Ca2Rh2Zn (C2/c) was studied in vdW-DF3-opt2 (remark: doubtful: it includes the strain energy of another functional's geometry), where its E_f equals -0.46 eV atom⁻¹.